Calculated properties

| formula | space group | functional | HSE06 band gap [eV] |
|---|---|---|---|
| OsAs$_2$Se | P2$_1$/c | HSE | 0.38 |